| compound | space group | method | remark | result |
|---|---|---|---|---|
| Sr5P3F | P63/mcm | HSE06 | - | computed direct gap Eg^dir 1.51 eV; computed band gap with SOC 1.51 eV |
| RbTlCuCl5 | C2/c | r2SCAN+U+rVV10 | - | computed direct gap Eg^dir 0.72 eV; computed band gap with SOC 0.67 eV; computed minimum direct band gap with spin-orbit coupling 0.73 eV |
| Cs2AgI5 | Fmmm | r2SCAN+rVV10 | - | computed direct gap Eg^dir 1.34 eV; computed band gap with SOC 1.27 eV |
| C14H11ErN2O11 | P-1 | HSE06 | 4f levels left out | computed direct gap Eg^dir 3.88 eV |
| SrPu(PO4)2 | C2/m | r²SCAN | - | computed direct gap Eg^dir 1.31 eV; computed band gap with SOC 1.30 eV |
| KAg2AlF6 | R-3 | HSE06 | - | computed direct gap Eg^dir 4.57 eV; computed band gap with SOC 4.41 eV; computed minimum direct band gap with spin-orbit coupling 4.41 eV |
| NaHg2AcF8 | P2/m | HSE06 | - | computed direct gap Eg^dir 4.37 eV; computed band gap with SOC 4.06 eV; computed minimum direct band gap with spin-orbit coupling 4.24 eV |
| C18H13N3O3 | P-1 | HSE06 | - | computed direct gap Eg^dir 1.83 eV; computed band gap with SOC 1.83 eV |
| Sc2SeS2 | Immm | HSE06 | - | computed direct gap Eg^dir 2.58 eV; computed band gap with SOC 2.08 eV |
| CsMnAmSe3 | Cmcm | HSE06 | - | computed direct gap Eg^dir 1.52 eV |
| BaSrBr4 | R-3m | HSE06 | - | computed direct gap Eg^dir 5.70 eV; computed band gap with SOC 5.53 eV |
| AuSbSe | Pca21 | HSE06 | - | computed direct gap Eg^dir 0.87 eV; computed band gap with SOC 0.57 eV; computed minimum direct band gap with spin-orbit coupling 0.81 eV |
| Sr2V3O9 | P21/c | HSE06 | - | computed direct gap Eg^dir 3.10 eV |
| BiCmRu2O7 | Imma | HSE06 | - | computed direct gap Eg^dir 1.16 eV |
| C30H28CuN8O6S2 | P-1 | HSE06 | - | computed direct gap Eg^dir 2.70 eV |
| PbAuAsO4 | P2/c | HSE06 | - | computed direct gap Eg^dir 2.28 eV; computed band gap with SOC 2.00 eV; computed minimum direct band gap with spin-orbit coupling 2.00 eV |
| NaDyCu2F8 | I422 | r²SCAN | 4f levels left out | computed direct gap Eg^dir 2.36 eV |
| C10H24Br2GeP2 | C2/c | HSE06 | - | computed direct gap Eg^dir 4.59 eV; computed band gap with SOC 4.54 eV |
| MgCoIO6 | P312 | HSE06 | - | computed direct gap Eg^dir 4.37 eV; computed band gap with SOC 3.88 eV; computed minimum direct band gap with spin-orbit coupling 4.37 eV |
| Ag3Sn5P6 | I-43m | r²SCAN | - | computed direct gap Eg^dir 0.81 eV; computed band gap with SOC 0.78 eV |
| Sr2Ge3O8 | C2/m | HSE06 | - | computed direct gap Eg^dir 5.00 eV; computed band gap with SOC 4.67 eV |
| Sr2Cu2S3 | C2/m | HSE06 | - | computed direct gap Eg^dir 2.29 eV; computed band gap with SOC 1.83 eV |
| FeAu3O6 | C2/m | HSE06 | - | computed direct gap Eg^dir 2.43 eV; computed band gap with SOC 2.35 eV |
| Zn4Ni5Te3O18 | C2/c | r2SCAN+U | - | computed direct gap Eg^dir 2.00 eV; computed band gap with SOC 1.97 eV |